First-principles data

Within revTPSS, Ni4InGe (P-6m2) (remark: doubtful: it includes the strain energy of another functional's geometry) is found to have an E_f of -0.2 eV per atom.
Within DFT-PBE, trirutile zinc tantalate (remark: doubtful: it includes the strain energy of another functional's geometry) is found to have an E_f of -2.6 eV per atom.
Within DFT (LDA), CrMn2NSc (P4/mmm) is found to have an E_f of -0.4 eV per atom.
Within DFT-PBE, Al6CuIr (P-6m2) is found to have an E_f of -0.3 eV per atom.
Within DFT-PBE, cubic perovskite O3SrTa is found to have an E_f of -2.9 eV per atom.
In2PSb (P-4m2) was studied in DFT-PBE, where its E_f equals -0.1 eV per atom.
Within DFT-PBEsol, Ta6Cr7 (R-3m) (remark: doubtful: it includes the strain energy of another functional's geometry) is found to have an E_f of -0.1 eV per atom.
Within DFT (LDA), AlGa3N4 (Pmm2) is found to have an E_f of -0.6 eV per atom.
Within DFT (LDA), Sn4PbGeSe6 (C2/m) is found to have an E_f of -0.4 eV per atom.
SbSn2 (P2) was studied in DFT-PBEsol, where its E_f equals 0.0 eV per atom.
NbSiC2 (R3m) was studied in PET-OMat-S (machine-learned potential), where its E_f equals 0.1 eV per atom.
GaIn4P5 (I-4m2) was studied in DFT (LDA), where its E_f equals -0.2 eV per atom.